Simulation summary

compound, symmetry, case, method, result
CaLa2Zn3, P4/mmm, "Li substituting for Zn (next to 4 Ca and 4 La), 1 in 12", MACE-MPA-0 (machine-learned potential), energy of substitution 0.59 eV
kagome-staircase nickel orthovanadate, -, "Ir incorporated on the vanadium sublattice (Ir(V)), substituted fraction x = 1/4", r²SCAN+rVV10, total magnetization of the cell 12 Bohr magnetons; largest local magnetic moment (spin contribution) 1.627 Bohr magnetons